Relaxed structures from a DFT study of these cases:
- a 2-atom Fe cluster on monolayer 1T-PtSe2
- a single Fe adatom on monolayer 1T-PtSe2
- a 3-atom Fe cluster on monolayer 1T-PtSe2
- a 4-atom Fe cluster on monolayer 1T-PtSe2
- a 5-atom Fe cluster on monolayer 1T-PtSe2
- a 6-atom Fe cluster on monolayer 1T-PtSe2

They can include metastable forms and reference structures, such as a clean host or a free molecule. Learned potentials proposed many of the starting structures, and made any amorphous part.

A slab (Fe4Pt16Se32, net moment 11 μB), relaxed in PBEsol:
52
Lattice="14.8016 0 0 7.4008 12.8186 0 0 0 21.2933" pbc="T T F"
Se 3.744 2.112 1.98
Se 7.373 2.122 1.984
Se 10.973 2.066 1.958
Se 14.868 2.117 2.023
Se 16.703 5.294 2.023
Se 12.929 5.354 1.955
Se 14.798 8.691 1.961
Se 16.654 11.747 2.048
Se 12.95 11.782 1.984
Se 9.246 5.339 2.068
Se 5.544 5.366 2.073
Se 18.488 8.541 2.11
Se 7.386 8.554 2.092
Se 11.101 8.55 2.068
Se 9.226 11.744 2.072
Se 20.349 11.765 2.11
Pt 12.924 3.186 3.159
Pt 14.804 6.441 3.162
Pt 3.705 -0.001 3.313
Pt 7.39 0.006 3.305
Pt 1.912 3.17 3.326
Pt 5.553 3.201 3.314
Pt 9.207 3.181 3.322
Pt 12.95 9.664 3.323
Pt 0.018 0.013 3.389
Pt 11.071 0.009 3.374
Pt 3.699 6.387 3.39
Pt 7.399 6.409 3.372
Pt 11.116 6.401 3.354
Pt 9.25 9.616 3.372
Pt 16.628 9.635 3.376
Pt 20.342 9.62 3.399
Se 5.55 1.069 4.602
Se 9.208 1.07 4.637
Se 7.391 4.257 4.642
Se 11.11 10.699 4.642
Se 14.778 10.719 4.637
Se 1.886 1.06 4.655
Se 12.947 1.153 4.656
Se 3.725 4.246 4.656
Se 11.143 4.21 4.651
Se 16.578 7.44 4.658
Se 5.55 7.474 4.685
Se 9.263 7.471 4.664
Se 13.027 7.472 4.653
Se 7.404 10.685 4.684
Se 18.485 10.693 4.69
Se 14.913 4.211 4.759
Fe 13.024 3.309 5.816
Fe 14.75 6.297 5.821
Fe 12.556 5.57 6.203
Fe 14.285 4.571 7.269

A slab (Fe4Pt16Se32, net moment 11 μB), relaxed in rev-vdW-DF2:
52
Lattice="14.8747 0 0 7.4374 12.8819 0 0 0 21.3984" pbc="T T F"
Se 3.762 2.123 1.964
Se 7.413 2.135 1.964
Se 11.047 2.091 1.965
Se 14.929 2.128 2.018
Se 16.774 5.326 2.016
Se 9.281 5.354 2.04
Se 13.002 5.374 1.96
Se 11.158 8.611 2.036
Se 14.869 8.726 1.951
Se 13.014 11.838 1.962
Se 16.74 11.809 2.028
Se 5.57 5.39 2.052
Se 7.424 8.595 2.07
Se 18.58 8.583 2.088
Se 9.272 11.805 2.054
Se 20.451 11.823 2.091
Pt 12.993 3.211 3.223
Pt 14.871 6.476 3.205
Pt 7.429 0.006 3.318
Pt 1.922 3.182 3.341
Pt 5.585 3.216 3.327
Pt 9.255 3.196 3.343
Pt 11.162 6.439 3.342
Pt 13.016 9.712 3.339
Pt 11.164 12.879 3.327
Pt 0.019 0.009 3.405
Pt 11.127 0.009 3.389
Pt 3.718 6.419 3.4
Pt 7.434 6.439 3.382
Pt 9.296 9.665 3.382
Pt 16.711 9.684 3.385
Pt 20.443 9.666 3.408
Se 5.58 1.072 4.644
Se 1.9 1.06 4.7
Se 9.255 1.074 4.684
Se 13.007 1.132 4.726
Se 3.747 4.265 4.697
Se 7.428 4.279 4.689
Se 11.186 4.265 4.725
Se 5.578 7.51 4.727
Se 9.312 7.506 4.695
Se 13.057 7.505 4.716
Se 16.673 7.488 4.714
Se 7.44 10.734 4.729
Se 11.165 10.75 4.687
Se 18.576 10.743 4.732
Se 14.854 10.772 4.681
Se 14.989 4.209 4.804
Fe 13.067 3.3 5.936
Fe 14.826 6.327 5.904
Fe 12.656 5.569 6.393
Fe 14.442 4.541 7.348

A slab (Fe4Pt16Se32, net moment 10.5 μB), relaxed in PBEsol:
52
Lattice="14.8016 0 0 7.4008 12.8186 0 0 0 21.2933" pbc="T T F"
Se 18.54 8.56 1.928
Se 13.139 11.636 1.872
Se 16.721 11.705 1.873
Se 20.364 11.729 1.942
Se 7.417 2.128 2.006
Se 11.113 2.181 2.032
Se 7.444 8.532 2.047
Se 14.796 8.509 2.005
Se 3.633 2.142 2.135
Se 14.792 2.151 2.12
Se 5.548 5.35 2.055
Se 12.953 5.34 2.098
Se 16.657 5.315 2.082
Se 9.251 5.351 2.073
Se 11.105 8.561 2.078
Se 9.235 11.808 2.113
Pt 16.682 9.602 3.228
Pt 14.909 12.759 3.218
Pt 18.512 12.809 3.236
Pt 9.248 3.198 3.34
Pt 18.508 6.464 3.312
Pt 5.561 9.615 3.269
Pt 12.99 9.613 3.332
Pt 11.19 12.777 3.252
Pt 5.548 3.191 3.351
Pt 12.931 3.209 3.4
Pt 7.4 6.415 3.365
Pt 11.098 6.423 3.375
Pt 14.81 6.415 3.369
Pt 9.252 9.637 3.368
Pt 22.126 12.811 3.363
Pt 16.603 3.198 3.471
Se 18.505 10.685 4.53
Se 5.657 0.904 4.612
Se 9.283 1.03 4.573
Se 12.86 1.047 4.647
Se 5.546 7.521 4.616
Se 16.669 7.524 4.605
Se 7.365 10.668 4.632
Se 11.141 10.732 4.63
Se 14.879 10.668 4.559
Se 7.389 4.25 4.654
Se 11.069 4.279 4.667
Se 14.766 4.311 4.742
Se 9.246 7.492 4.663
Se 12.958 7.494 4.663
Se 3.702 4.404 4.762
Se 1.353 1.144 5.07
Fe 3.522 0.701 5.713
Fe 4.828 2.662 5.93
Fe 2.511 2.872 6.097
Fe 3.705 1.847 7.732

A slab (Fe4Pt16Se32, net moment 10 μB), relaxed in rev-vdW-DF2:
52
Lattice="14.8747 0 0 7.4374 12.8819 0 0 0 21.3984" pbc="T T F"
Se 16.738 5.583 1.839
Se 13.204 11.703 1.838
Se 18.626 8.638 1.874
Se 16.792 11.813 1.876
Se 3.702 2.139 2.004
Se 7.448 2.168 1.986
Se 11.19 2.189 2.03
Se 5.601 5.367 1.987
Se 9.321 5.383 2.028
Se 7.491 8.595 2.03
Se 14.859 8.579 1.964
Se 20.506 11.84 1.987
Se 13.046 5.347 2.062
Se 11.154 8.624 2.061
Se 14.905 2.042 2.208
Se 9.22 11.887 2.207
Pt 16.745 3.292 3.239
Pt 18.607 6.53 3.237
Pt 16.764 9.678 3.214
Pt 14.956 12.849 3.237
Pt 11.224 12.857 3.235
Pt 11.162 0.008 3.288
Pt 5.579 3.222 3.336
Pt 9.308 3.23 3.342
Pt 7.451 6.447 3.344
Pt 14.908 6.465 3.333
Pt 5.589 9.662 3.287
Pt 13.053 9.678 3.333
Pt 13.026 3.209 3.423
Pt 11.176 6.452 3.363
Pt 9.293 9.676 3.421
Pt 22.243 12.841 3.62
Se 5.639 0.998 4.648
Se 9.306 1.06 4.629
Se 3.683 4.388 4.65
Se 5.571 7.531 4.629
Se 16.774 7.58 4.593
Se 14.951 10.736 4.592
Se 18.593 10.734 4.581
Se 7.442 4.296 4.673
Se 11.146 4.311 4.695
Se 14.942 4.295 4.698
Se 9.308 7.498 4.695
Se 13.041 7.529 4.691
Se 11.192 10.794 4.695
Se 12.876 1.076 4.766
Se 7.37 10.613 4.765
Fe 3.391 0.574 5.624
Fe 2.184 2.644 5.629
Se 1.078 0.617 5.89
Fe 4.543 2.626 6.022
Fe 3.09 1.785 7.581

A slab (Fe5Pt16Se32, net moment 16 μB), relaxed in r2SCAN+rVV10:
53
Lattice="14.7368 0 0 7.3684 12.7624 0 0 0 21.2" pbc="T T F"
Se 3.522 2.012 1.843
Se 14.717 2.107 1.932
Se 9.182 11.671 1.92
Se 12.867 11.699 1.949
Se 20.247 11.677 1.949
Se 11.094 2.045 1.963
Se 7.376 2.206 2.042
Se 12.882 5.316 1.992
Se 16.6 5.316 1.987
Se 7.353 8.518 1.973
Se 11.048 8.491 1.993
Se 14.742 8.511 1.983
Se 18.421 8.491 2.017
Se 16.61 11.702 1.992
Se 5.604 5.354 2.106
Se 9.165 5.381 2.085
Pt 5.431 3.166 3.228
Pt 7.367 0.011 3.279
Pt 16.546 3.15 3.274
Pt 9.237 3.218 3.338
Pt 12.909 3.159 3.294
Pt 14.743 6.379 3.306
Pt 9.205 9.569 3.295
Pt 12.893 9.579 3.298
Pt 16.577 9.573 3.322
Pt 20.255 9.562 3.325
Pt 7.356 12.74 3.258
Pt 10.993 12.726 3.267
Pt 18.457 12.725 3.333
Pt 3.695 6.398 3.358
Pt 11.06 6.415 3.355
Pt 7.389 6.453 3.45
Se 1.805 1.032 4.599
Se 5.485 1.023 4.614
Se 12.925 1.043 4.632
Se 3.625 4.236 4.64
Se 14.739 4.244 4.624
Se 12.929 7.468 4.645
Se 7.368 10.637 4.619
Se 11.042 10.628 4.628
Se 14.726 10.661 4.616
Se 9.22 1.011 4.713
Se 11.136 4.257 4.663
Se 5.505 7.481 4.718
Se 9.265 7.521 4.712
Se 16.558 7.451 4.653
Se 18.421 10.614 4.671
Se 7.605 4.435 5.177
Fe 5.597 3.346 5.837
Fe 9.498 3.158 6.12
Fe 6.151 1.337 6.941
Fe 8.515 1.189 7.038
Fe 7.452 3.199 7.362

A slab (Fe5Pt16Se32, net moment 16 μB), relaxed in r2SCAN+rVV10:
53
Lattice="14.7368 0 0 7.3684 12.7624 0 0 0 21.2" pbc="T T F"
Se 16.618 5.609 1.847
Se 18.424 8.579 1.933
Se 7.407 2.058 1.96
Se 11.066 2.122 1.973
Se 9.204 5.311 1.968
Se 12.913 5.312 1.968
Se 5.472 5.391 1.968
Se 7.374 8.516 1.998
Se 11.048 8.517 1.996
Se 14.739 8.545 1.958
Se 12.897 11.74 2.02
Se 16.588 11.722 1.954
Se 20.291 11.718 1.989
Se 14.771 2.03 2.07
Se 3.631 2.096 2.052
Se 9.18 11.685 2.08
Pt 16.559 3.327 3.139
Pt 5.518 3.193 3.247
Pt 11.062 0.001 3.3
Pt 9.23 3.166 3.291
Pt 12.897 3.164 3.31
Pt 7.356 6.4 3.302
Pt 11.057 6.371 3.298
Pt 14.746 6.45 3.282
Pt 18.417 6.489 3.314
Pt 12.898 9.582 3.31
Pt 16.578 9.603 3.287
Pt 20.266 9.581 3.308
Pt 14.776 12.748 3.336
Pt 9.211 9.547 3.361
Pt 7.34 12.697 3.44
Pt 11.038 12.727 3.404
Se 9.241 1.06 4.645
Se 11.056 4.249 4.622
Se 7.387 4.255 4.596
Se 14.714 4.301 4.596
Se 9.22 7.408 4.646
Se 12.883 7.451 4.632
Se 16.563 7.505 4.638
Se 18.421 10.643 4.627
Se 12.861 1.063 4.681
Se 5.538 7.47 4.656
Se 7.341 10.536 4.724
Se 11.075 10.571 4.699
Se 14.743 10.625 4.653
Se 5.539 1.005 4.771
Se 3.622 4.311 4.756
Se 1.852 0.609 5.024
Fe 16.395 2.896 5.67
Fe 5.635 3.223 5.952
Fe 3.534 3.335 7.048
Fe 4.755 1.352 7.093
Fe 2.381 1.335 7.28

A slab (Fe5Pt16Se32, net moment 16 μB), relaxed in r2SCAN+rVV10:
53
Lattice="14.7368 0 0 7.3684 12.7624 0 0 0 21.2" pbc="T T F"
Se 5.559 5.361 1.919
Se 16.544 5.353 1.928
Se 18.414 8.597 1.887
Se 16.611 11.685 1.914
Se 20.242 11.691 1.92
Se 3.682 2.109 1.956
Se 7.457 2.054 1.981
Se 11.059 2.147 2.01
Se 14.65 2.068 1.98
Se 7.399 8.499 2.016
Se 14.702 8.499 2.03
Se 9.196 11.694 2.031
Se 12.924 11.686 2.035
Se 9.21 5.308 2.075
Se 12.898 5.308 2.082
Se 11.053 8.501 2.068
Pt 5.538 3.214 3.219
Pt 16.561 3.21 3.224
Pt 18.423 6.453 3.195
Pt 3.685 0.016 3.348
Pt 16.576 9.585 3.288
Pt 20.259 9.581 3.276
Pt 14.81 12.709 3.319
Pt 22.042 12.721 3.313
Pt 18.421 12.753 3.275
Pt 9.221 3.164 3.373
Pt 12.886 3.164 3.38
Pt 7.354 6.39 3.358
Pt 11.053 6.374 3.4
Pt 14.753 6.387 3.369
Pt 9.206 9.572 3.375
Pt 12.897 9.572 3.384
Se 3.678 4.391 4.543
Se 5.478 7.46 4.613
Se 16.631 7.455 4.625
Se 18.421 10.639 4.596
Se 9.251 1.019 4.659
Se 12.858 1.018 4.66
Se 1.744 1.092 4.709
Se 5.62 1.088 4.72
Se 7.301 4.224 4.689
Se 11.052 4.24 4.72
Se 14.797 4.222 4.707
Se 9.194 7.444 4.707
Se 12.909 7.443 4.716
Se 7.332 10.617 4.662
Se 14.77 10.616 4.677
Se 11.05 10.669 4.7
Fe 3.67 1.129 6.144
Fe 2.25 3.106 6.088
Fe 5.091 3.096 6.089
Fe 3.681 4.789 6.901
Fe 3.662 2.636 7.955

A slab (Fe5Pt16Se32, net moment 16 μB), relaxed in r2SCAN+rVV10:
53
Lattice="14.7368 0 0 7.3684 12.7624 0 0 0 21.2" pbc="T T F"
Se 7.088 1.929 1.679
Se 3.549 2.049 1.8
Se 5.501 5.358 1.867
Se 9.159 11.715 1.912
Se 14.682 2.117 1.964
Se 16.563 5.355 1.997
Se 18.435 8.528 2.04
Se 7.375 8.566 1.993
Se 12.885 11.657 1.958
Se 16.588 11.723 2.038
Se 20.232 11.671 2.037
Se 11.125 2.182 2.102
Se 9.328 5.315 2.072
Se 12.911 5.322 2.139
Se 11.045 8.463 2.072
Se 14.743 8.51 2.058
Pt 5.402 3.135 3.074
Pt 9.156 3.135 3.196
Pt 16.556 3.176 3.244
Pt 7.354 6.376 3.238
Pt 11.011 12.746 3.227
Pt 7.32 0.005 3.285
Pt 14.72 -0.001 3.298
Pt 3.694 6.372 3.312
Pt 9.206 9.63 3.31
Pt 11.063 0.022 3.377
Pt 12.982 3.19 3.437
Pt 14.772 6.398 3.406
Pt 5.538 9.576 3.38
Pt 12.895 9.576 3.361
Pt 16.591 9.594 3.364
Pt 11.107 6.366 3.519
Se 7.219 4.102 4.381
Se 5.457 1.1 4.516
Se 1.839 1.068 4.575
Se 9.16 1.12 4.634
Se 3.689 4.208 4.553
Se 11.046 10.676 4.636
Se 12.928 1.037 4.707
Se 14.858 4.26 4.718
Se 5.556 7.387 4.681
Se 16.636 7.458 4.689
Se 18.426 10.643 4.703
Se 7.382 10.673 4.666
Se 14.738 10.666 4.679
Se 9.119 7.521 4.752
Se 12.96 7.495 4.775
Se 11.567 4.364 5.209
Fe 9.309 3.709 5.764
Fe 7.728 5.881 6.004
Fe 10.133 5.927 6.225
Fe 7.11 3.712 6.738
Fe 8.774 4.944 7.871

A slab (Fe5Pt16Se32, net moment 16 μB), relaxed in r2SCAN+rVV10:
53
Lattice="14.7368 0 0 7.3684 12.7624 0 0 0 21.2" pbc="T T F"
Se 3.513 2.003 1.843
Se 14.711 2.115 1.947
Se 9.182 11.671 1.926
Se 12.852 11.69 1.939
Se 11.087 2.063 1.982
Se 7.38 2.212 2.038
Se 12.877 5.312 2.006
Se 16.599 5.312 1.987
Se 7.355 8.526 1.97
Se 11.048 8.485 1.999
Se 14.742 8.508 1.975
Se 18.426 8.491 2.003
Se 16.619 11.706 1.981
Se 20.241 11.683 1.959
Se 5.613 5.349 2.1
Se 9.172 5.369 2.1
Pt 5.436 3.162 3.216
Pt 7.366 0.006 3.257
Pt 12.907 3.163 3.314
Pt 16.546 3.151 3.279
Pt 3.699 6.397 3.346
Pt 14.744 6.379 3.306
Pt 9.206 9.569 3.299
Pt 12.893 9.575 3.295
Pt 16.581 9.572 3.309
Pt 20.256 9.568 3.316
Pt 10.987 12.72 3.268
Pt 18.457 12.731 3.335
Pt 22.091 12.743 3.265
Pt 9.225 3.221 3.361
Pt 7.394 6.448 3.447
Pt 11.061 6.412 3.369
Se 1.806 1.033 4.605
Se 5.492 1.012 4.6
Se 12.925 1.043 4.644
Se 3.638 4.235 4.623
Se 14.744 4.251 4.636
Se 16.564 7.452 4.641
Se 7.368 10.638 4.619
Se 11.047 10.624 4.632
Se 14.731 10.661 4.596
Se 9.209 1.012 4.705
Se 11.134 4.259 4.689
Se 5.506 7.486 4.703
Se 9.262 7.522 4.716
Se 12.935 7.47 4.65
Se 18.42 10.61 4.663
Se 7.588 4.441 5.172
Fe 5.592 3.319 5.846
Fe 9.475 3.166 6.14
Fe 6.174 1.291 6.925
Fe 8.534 1.165 7.047
Fe 7.438 3.19 7.348

A slab (Fe5Pt16Se32, net moment 15.3 μB), relaxed in r2SCAN+rVV10:
53
Lattice="14.7368 0 0 7.3684 12.7624 0 0 0 21.2" pbc="T T F"
Se 5.556 5.365 1.936
Se 16.551 5.367 1.935
Se 18.421 8.604 1.866
Se 16.608 11.692 1.913
Se 20.233 11.691 1.913
Se 3.684 2.106 1.968
Se 7.444 2.069 1.981
Se 14.659 2.067 1.978
Se 11.052 2.154 2.02
Se 7.401 8.491 2.019
Se 14.703 8.491 2.02
Se 9.187 11.685 2.023
Se 12.917 11.685 2.024
Se 9.209 5.309 2.081
Se 12.898 5.309 2.08
Se 11.053 8.499 2.071
Pt 5.552 3.195 3.236
Pt 16.554 3.195 3.233
Pt 18.421 6.477 3.198
Pt 3.684 0.012 3.343
Pt 16.582 9.582 3.268
Pt 20.259 9.582 3.268
Pt 14.798 12.721 3.312
Pt 22.043 12.72 3.311
Pt 18.421 12.754 3.276
Pt 9.214 3.167 3.382
Pt 12.891 3.166 3.379
Pt 7.354 6.389 3.368
Pt 11.053 6.373 3.403
Pt 14.753 6.389 3.368
Pt 9.204 9.57 3.376
Pt 12.9 9.57 3.378
Se 3.685 4.397 4.545
Se 5.482 7.474 4.615
Se 16.624 7.474 4.615
Se 18.42 10.633 4.585
Se 9.244 1.021 4.659
Se 12.861 1.021 4.658
Se 1.739 1.061 4.727
Se 5.63 1.063 4.727
Se 7.308 4.221 4.7
Se 11.054 4.238 4.724
Se 14.799 4.218 4.697
Se 9.196 7.444 4.715
Se 12.91 7.443 4.715
Se 7.33 10.618 4.66
Se 14.775 10.618 4.662
Se 11.052 10.668 4.697
Fe 3.685 1.036 6.136
Fe 2.318 3.037 6.07
Fe 5.047 3.039 6.076
Fe 3.679 4.741 6.936
Fe 3.682 2.559 7.968

A slab (Fe5Pt16Se32, net moment 16 μB), relaxed in r2SCAN+rVV10:
53
Lattice="14.7368 0 0 7.3684 12.7624 0 0 0 21.2" pbc="T T F"
Se 7.095 1.934 1.687
Se 3.55 2.06 1.795
Se 5.505 5.355 1.884
Se 9.162 11.696 1.906
Se 14.676 2.129 1.959
Se 16.56 5.36 2
Se 7.383 8.546 2.003
Se 18.431 8.529 2.032
Se 12.889 11.648 1.95
Se 16.588 11.721 2.033
Se 20.23 11.68 2.022
Se 11.117 2.194 2.115
Se 9.317 5.31 2.091
Se 12.912 5.325 2.146
Se 11.045 8.465 2.068
Se 14.74 8.507 2.061
Pt 5.402 3.133 3.085
Pt 9.142 3.129 3.212
Pt 16.557 3.18 3.24
Pt 11.013 12.745 3.212
Pt 7.321 0.001 3.281
Pt 14.723 0.001 3.28
Pt 3.693 6.376 3.311
Pt 7.355 6.372 3.267
Pt 9.207 9.623 3.317
Pt 11.063 0.021 3.372
Pt 12.982 3.193 3.449
Pt 14.771 6.399 3.415
Pt 5.537 9.58 3.365
Pt 12.893 9.577 3.361
Pt 16.59 9.592 3.36
Pt 11.104 6.371 3.519
Se 7.213 4.093 4.41
Se 5.452 1.091 4.511
Se 1.841 1.066 4.561
Se 9.159 1.105 4.631
Se 3.686 4.21 4.556
Se 11.046 10.683 4.632
Se 12.933 1.033 4.699
Se 14.867 4.257 4.722
Se 5.549 7.402 4.672
Se 16.637 7.461 4.691
Se 18.427 10.643 4.691
Se 7.379 10.676 4.655
Se 14.738 10.666 4.676
Se 9.153 7.52 4.763
Se 12.956 7.503 4.777
Se 11.566 4.375 5.183
Fe 9.338 3.742 5.777
Fe 7.801 5.865 6.028
Fe 10.21 5.968 6.288
Fe 7.158 3.703 6.775
Fe 8.823 4.957 7.906

A slab (Fe5Pt16Se32, net moment 16 μB), relaxed in r2SCAN+rVV10:
53
Lattice="14.7368 0 0 7.3684 12.7624 0 0 0 21.2" pbc="T T F"
Se 12.206 5.715 1.331
Pt 13.183 3.603 1.848
Se 3.893 2.007 1.856
Se 14.968 1.982 1.857
Se 11.069 2.112 1.916
Se 16.818 5.191 1.861
Pt 14.523 5.926 1.851
Se 14.758 8.501 1.92
Se 7.45 2.096 1.975
Se 5.541 5.319 2.028
Se 9.073 5.34 2.017
Se 10.965 8.619 2.017
Se 12.964 11.642 1.975
Se 9.217 11.685 2.027
Se 16.644 11.66 2.015
Se 7.337 8.526 2.116
Se 18.466 8.487 2.117
Se 20.304 11.671 2.116
Pt 2.012 3.092 3.209
Pt 5.593 3.148 3.29
Pt 9.206 3.224 3.342
Pt 10.86 6.492 3.327
Pt 12.864 9.559 3.344
Pt 11.123 12.726 3.289
Pt 14.789 12.732 3.306
Pt 3.734 6.361 3.42
Pt 7.315 6.392 3.422
Pt 16.62 9.54 3.392
Pt 9.175 9.613 3.422
Pt 7.411 12.731 3.418
Pt 18.469 12.743 3.391
Pt 5.527 9.571 3.471
Fe 11.964 2.719 4.055
Fe 13.282 5.092 4.054
Fe 14.679 7.418 4.06
Fe 14.352 2.827 4.231
Fe 15.788 5.303 4.24
Se 5.587 1.028 4.617
Se 1.942 1.056 4.667
Se 9.238 1.075 4.665
Se 3.739 4.171 4.668
Se 7.34 4.229 4.696
Se 14.742 10.607 4.666
Se 11.06 10.674 4.696
Se 5.528 7.442 4.803
Se 9.099 7.509 4.786
Se 7.372 10.637 4.802
Se 18.413 10.641 4.775
Se 10.758 4.52 4.93
Se 12.515 7.567 4.931
Se 12.966 0.812 5.004
Se 16.833 7.51 5.007
Se 14.582 4.341 6.032

A slab (Fe5Pt16Se32, net moment 14.5 μB), relaxed in PBEsol:
53
Lattice="14.8016 0 0 7.4008 12.8186 0 0 0 21.2933" pbc="T T F"
Se 3.489 1.988 1.842
Se 9.185 11.699 1.95
Se 11.122 2.093 2.043
Se 14.765 2.121 1.997
Se 7.423 2.202 2.04
Se 16.674 5.338 2.047
Se 7.385 8.539 2.037
Se 14.812 8.545 2.045
Se 12.924 11.738 1.995
Se 20.327 11.725 2.005
Se 12.941 5.338 2.07
Se 5.648 5.391 2.117
Se 9.236 5.403 2.125
Se 11.105 8.529 2.052
Se 18.498 8.538 2.063
Se 16.678 11.757 2.05
Pt 5.431 3.16 3.113
Pt 7.391 0.017 3.295
Pt 12.96 3.18 3.345
Pt 16.618 3.158 3.295
Pt 14.815 6.405 3.342
Pt 9.244 9.609 3.318
Pt 12.954 9.62 3.327
Pt 20.346 9.611 3.339
Pt 11.025 12.765 3.259
Pt 22.178 12.795 3.278
Pt 9.252 3.239 3.365
Pt 3.724 6.42 3.367
Pt 11.116 6.439 3.397
Pt 16.653 9.617 3.351
Pt 18.526 12.798 3.362
Pt 7.44 6.466 3.474
Se 5.489 1.076 4.546
Se 1.815 1.026 4.577
Se 12.978 1.048 4.637
Se 3.712 4.221 4.571
Se 14.815 4.262 4.633
Se 16.65 7.478 4.643
Se 7.4 10.686 4.608
Se 11.091 10.678 4.614
Se 14.793 10.716 4.611
Se 9.245 1.042 4.7
Se 11.171 4.28 4.7
Se 5.54 7.504 4.694
Se 12.992 7.502 4.653
Se 9.315 7.556 4.719
Se 18.505 10.671 4.659
Se 7.663 4.475 5.062
Fe 5.725 3.365 5.64
Fe 9.479 3.212 6.064
Fe 6.275 1.443 6.745
Fe 8.541 1.311 6.93
Fe 7.465 3.311 7.247

A slab (Fe5Pt16Se32, net moment 14.5 μB), relaxed in rev-vdW-DF2:
53
Lattice="14.8747 0 0 7.4374 12.8819 0 0 0 21.3984" pbc="T T F"
Se 3.518 2.006 1.829
Se 9.229 11.757 1.918
Se 11.176 2.103 2.03
Se 14.838 2.134 1.975
Se 16.758 5.366 2.031
Se 7.419 8.587 2.004
Se 11.161 8.57 2.027
Se 14.885 8.585 2.026
Se 18.589 8.575 2.045
Se 12.989 11.798 1.975
Se 16.758 11.818 2.035
Se 20.426 11.782 1.979
Se 7.454 2.221 2.062
Se 5.666 5.401 2.113
Se 9.283 5.417 2.117
Se 13.005 5.366 2.05
Pt 5.462 3.178 3.182
Pt 7.427 0.013 3.323
Pt 16.702 3.173 3.304
Pt 9.288 9.659 3.32
Pt 13.017 9.667 3.337
Pt 20.447 9.658 3.346
Pt 11.076 12.829 3.264
Pt 22.288 12.857 3.282
Pt 13.027 3.196 3.357
Pt 9.303 3.259 3.405
Pt 14.888 6.436 3.356
Pt 3.741 6.451 3.388
Pt 11.171 6.473 3.41
Pt 16.735 9.663 3.362
Pt 18.621 12.859 3.374
Pt 7.474 6.497 3.477
Se 1.821 1.029 4.614
Se 5.512 1.062 4.614
Se 3.708 4.251 4.646
Se 7.438 10.74 4.644
Se 11.141 10.732 4.649
Se 13.047 1.051 4.678
Se 14.89 4.28 4.677
Se 5.572 7.545 4.737
Se 13.055 7.541 4.695
Se 16.729 7.518 4.69
Se 18.599 10.72 4.701
Se 14.865 10.758 4.656
Se 9.297 1.037 4.76
Se 11.244 4.306 4.754
Se 9.355 7.6 4.752
Se 7.714 4.522 5.148
Fe 5.763 3.39 5.726
Fe 9.535 3.223 6.154
Fe 6.292 1.451 6.855
Fe 8.592 1.307 7.032
Fe 7.51 3.323 7.376

A slab (Fe5Pt16Se32, net moment 13.5 μB), relaxed in PBEsol:
53
Lattice="14.8016 0 0 7.4008 12.8186 0 0 0 21.2933" pbc="T T F"
Se 5.598 5.41 1.93
Se 16.604 5.41 1.93
Se 18.503 8.671 1.896
Se 3.7 2.088 1.951
Se 7.514 2.063 2.018
Se 14.689 2.062 2.017
Se 16.698 11.741 1.961
Se 20.306 11.741 1.961
Se 11.1 2.176 2.107
Se 7.437 8.532 2.076
Se 11.102 8.526 2.141
Se 14.764 8.531 2.077
Se 9.235 11.736 2.087
Se 12.968 11.735 2.087
Se 9.253 5.323 2.16
Se 12.95 5.324 2.16
Pt 5.57 3.209 3.172
Pt 16.632 3.209 3.171
Pt 18.502 6.512 3.151
Pt 16.657 9.63 3.286
Pt 20.347 9.63 3.288
Pt 14.871 12.771 3.329
Pt 18.502 12.813 3.311
Pt 22.133 12.771 3.328
Pt 3.7 0.023 3.366
Pt 9.249 3.176 3.437
Pt 12.953 3.176 3.435
Pt 7.378 6.415 3.388
Pt 14.825 6.415 3.39
Pt 9.247 9.61 3.409
Pt 12.956 9.611 3.412
Pt 11.101 6.396 3.452
Se 3.7 4.421 4.428
Se 5.486 7.494 4.582
Se 16.717 7.495 4.582
Se 18.501 10.678 4.58
Se 9.28 1.015 4.668
Se 12.922 1.015 4.667
Se 1.747 1.107 4.689
Se 5.653 1.107 4.69
Se 7.28 4.222 4.681
Se 14.921 4.22 4.681
Se 9.225 7.473 4.719
Se 12.977 7.473 4.719
Se 7.361 10.664 4.656
Se 11.101 10.723 4.696
Se 14.843 10.665 4.656
Se 11.102 4.254 4.751
Fe 2.302 3.096 5.927
Fe 5.096 3.095 5.928
Fe 3.7 1.174 5.986
Fe 3.699 4.717 6.775
Fe 3.698 2.632 7.785

A slab (Fe5Pt16Se32, net moment 13.7 μB), relaxed in rev-vdW-DF2:
53
Lattice="14.8747 0 0 7.4374 12.8819 0 0 0 21.3984" pbc="T T F"
Se 18.594 8.692 1.883
Se 16.782 11.797 1.93
Se 20.404 11.797 1.93
Se 3.719 2.119 1.984
Se 7.53 2.08 2.009
Se 14.782 2.079 2.008
Se 5.614 5.424 1.951
Se 16.698 5.424 1.951
Se 7.472 8.572 2.049
Se 11.155 2.183 2.07
Se 9.296 5.353 2.127
Se 13.017 5.354 2.127
Se 11.157 8.57 2.109
Se 14.838 8.572 2.05
Se 9.282 11.797 2.062
Se 13.03 11.796 2.062
Pt 5.598 3.227 3.243
Pt 16.714 3.227 3.243
Pt 18.593 6.543 3.206
Pt 16.739 9.676 3.291
Pt 20.448 9.677 3.293
Pt 14.945 12.832 3.334
Pt 22.242 12.832 3.334
Pt 18.593 12.876 3.314
Pt 3.719 0.019 3.385
Pt 9.297 3.194 3.433
Pt 13.015 3.194 3.431
Pt 7.42 6.45 3.402
Pt 11.156 6.428 3.449
Pt 14.893 6.45 3.404
Pt 9.292 9.658 3.411
Pt 13.02 9.658 3.414
Se 3.719 4.453 4.549
Se 5.527 7.545 4.638
Se 16.785 7.547 4.638
Se 18.593 10.731 4.615
Se 9.327 1.022 4.699
Se 12.985 1.023 4.699
Se 7.353 4.255 4.736
Se 14.959 4.253 4.737
Se 7.397 10.716 4.691
Se 14.917 10.716 4.692
Se 11.155 10.766 4.734
Se 1.755 1.083 4.759
Se 5.681 1.083 4.76
Se 11.157 4.276 4.778
Se 9.278 7.513 4.754
Se 13.034 7.513 4.755
Fe 3.718 1.116 6.107
Fe 2.328 3.074 6.061
Fe 5.107 3.073 6.061
Fe 3.717 4.699 6.944
Fe 3.717 2.566 7.94
